r²SCAN run on Ti2Pt2Zn [P4/mbm] finished: calculated band-gap energy = 0.00 eV
r²SCAN run on NiSnSe4 [Imma] finished: Ni 3d projected DOS at the Fermi level (states/eV per Ni atom) = 0.15, Sn 5s projected DOS at the Fermi level (states/eV per Sn atom) = 0.002, Sn 5p projected DOS at the Fermi level (states/eV per Sn atom) = 0.014, Se 4p projected DOS at the Fermi level (states/eV per Se atom) = 0.25
r2SCAN+rVV10 run on Li4Ba2TlBi3 [P-4m2] finished: formation energy = -0.76 eV atom⁻¹
r²SCAN run on BaPd4B [Pnma] finished: Ba 5p PDOS per atom integrated over occupied states = 5.9, Ba 5p-band center vs. E_F (occupied states) = -13.38 eV, Pd 4d PDOS per atom integrated over occupied states = 9.3, Pd 4d-band center vs. E_F (occupied states) = -3.00 eV, B 2p PDOS per atom integrated over occupied states = 2.3, B 2p-band center vs. E_F (occupied states) = -4.47 eV